At the r²SCAN+rVV10 level, Cu replacing Co (Cu<sub>Co</sub>) in intermetallic TaCoAl<sub>5</sub> (No. 123) (1 in 4) shows a density of states within about 0.4 eV of the Fermi level of 0.438 states/eV per atom. At the HSE06+D3 level, a two-dimensional structure of BSe (No. 42) (4 layers) shows an electron affinity of 2.77 eV. At the PET-OMat-S (machine-learned potential) level, neutral antisite Rh on the Ir sublattice (Rh<sub>Ir</sub>) in intermetallic Mg<sub>4</sub>IrRhSn<sub>2</sub> (No. 187) (32-atom cell, from the pure elements) shows a formation energy of -0.17 eV. At the DFT (r2SCAN) level, a (101)-oriented surface of intermetallic RhIn<sub>2</sub> (No. 140) (4.3 Å film) (remark: doubtful: it includes the strain energy of another functional's geometry) shows a surface energy of 0.89 J/m². At the DFT (PBEsol) level, In replacing Mn (In<sub>Mn</sub>) in Heusler Co<sub>2</sub>MnSn (1 in 8) shows a density of states within about 0.4 eV of the Fermi level of 0.477 states/eV per atom, a spin polarisation near the Fermi level of 38.89 %, a net spin moment of the cell of 36.2 μB and a largest spin moment on one atom of 3.209 μB. At the DFT (r2SCAN) level, a neutral Pd interstitial (Pd<sub>i</sub>) in lanthanum palladium copper germanide (La<sub>2</sub>PdCuGe<sub>2</sub>) (No. 187) (24-atom cell) shows a density of states within about 0.4 eV of the Fermi level of 0.498 states/eV per atom. At the DFT (r2SCAN) level, intermetallic MnZn<sub>6</sub>Ga<sub>6</sub> (No. 12) (remark: doubtful: the cell and its end members may not have kept one structure) shows an energy of mixing from MnGa12 and MnZn12 in the Im-3 structure of -12.19 meV/atom. According to r²SCAN+D3(BJ), TeP2O6ClF (P3) has a theoretical band gap of 4.15 eV. At the AM05 level, zirconium cobalt germanide (Zr<sub>4</sub>Co<sub>7</sub>Ge<sub>6</sub>) (No. 229) shows a density of states within about 0.4 eV of the Fermi level of 0.570 states/eV per atom. At the DD-RSH-CAM+SOC level, a neutral O-site vacancy (V<sub>O</sub>) (next to 1 Pb, 1 Ti and 1 Zr) in lead zirconium titanium oxide (Pb<sub>2</sub>ZrTiO<sub>6</sub>) (No. 8) (40-atom cell) shows a theoretical widest gap near the Fermi level of 2.067 eV and a theoretical gap between filled and empty levels of 2.067 eV. According to HSEsol, the (11-20) surface of ScPdGa (P-6m2) (13.1 Å film) has a work function of 4.45 eV. At the PBEsol+D3(BJ) level, a (001)-oriented surface of aluminum phosphide (AlP) (No. 136) (11.7 Å film) shows an ionization energy of 5.81 eV.